Calculated properties

formula	symmetry	functional	specific surface energy [J/m²]
orthorhombic Mg3Pd5(041) surface	Pbam	r2SCAN	1.33